bare (010)-oriented β-Ga₂O₃ surface, surface Ga atom (bonded to 3 O, and to O of the adsorbate; level with the adsorbate-free surface's top heavy atom) beside reacted AlMe2(OiPr) (split into C4H10AlO (on Ga and O) and CH3 (on Ga)), adsorbed at an areal density of 0.73/nm² by r2SCAN+rVV10 (remark: the surface is metastable, as it has a lower form; other products may be lower) -> shortest Ga–O bond length 1.84 Å, d_max(Ga–O) 1.87 Å, substrate–adsorbate bond distance d(Ga–O) 1.87 Å